DFT results

Task: estimate the DFT-r2SCAN result for heavily doped AlAs (F-43m) with 3.12% substitution of As by C ([C] = 6.8×10²⁰ cm⁻³) (neutral dopants arranged periodically, fixed undoped r2SCAN cell, without spin-orbit interaction) (remark: the same calculation in HSE06 missed its lab check).
Answer: hole optical mass from rigid-band filling of the pure host to the same carrier concentration 0.552 mₑ and unscreened plasma energy of the undoped host in the rigid-band approximation at the same hole concentration 1.31 eV